Simulation summary

Within DFT (r2SCAN), nickel diphosphide [Pa-3] (at the lattice parameters of PtP2) is found to have a Hill-averaged Poisson ratio of 0.061, a polycrystalline longitudinal sound velocity of 6.425 km/s, a polycrystalline transverse sound velocity of 4.394 km/s and a θD^el of 570.0 K.

LaLuMn2Al6 [Fm-3m] was studied in DFT (r2SCAN), where its Hill-averaged Poisson ratio equals 0.270, its polycrystalline longitudinal sound velocity equals 5.558 km/s, its polycrystalline transverse sound velocity equals 3.119 km/s and its θD^el equals 388.9 K.

Within DFT (r2SCAN), RhCoInAl [F-43m] is found to have a Hill-averaged Poisson ratio of 0.356, a polycrystalline longitudinal sound velocity of 5.386 km/s, a polycrystalline transverse sound velocity of 2.546 km/s and a θD^el of 352.7 K.

Within rVV10, C18H19Br2FeN6O3S2 [Cc] is found to have a Hill-averaged Poisson ratio of 0.377.

Within DFT (r2SCAN), Mo7Ru [Im-3m] (at the lattice parameters of V7Ru) is found to have a Hill-averaged Poisson ratio of 0.343, a polycrystalline longitudinal sound velocity of 7.831 km/s, a polycrystalline transverse sound velocity of 3.826 km/s and a θD^el of 541.1 K.

KHgBr3 [Pm-3m] was studied in DFT (LDA), where its Hill-averaged Poisson ratio equals 0.366, its polycrystalline longitudinal sound velocity equals 3.068 km/s, its polycrystalline transverse sound velocity equals 1.409 km/s and its θD^el equals 148.7 K.

cubic perovskite BaNbO3 [Pm-3m] was studied in DFT (LDA), where its Hill-averaged Poisson ratio equals 0.278, its polycrystalline longitudinal sound velocity equals 7.007 km/s, its polycrystalline transverse sound velocity equals 3.889 km/s and its θD^el equals 544.6 K.

Ni3AuO [Pm-3m] was studied in WC, where its Hill-averaged Poisson ratio equals 0.384, its polycrystalline longitudinal sound velocity equals 4.916 km/s, its polycrystalline transverse sound velocity equals 2.136 km/s and its θD^el equals 321.5 K.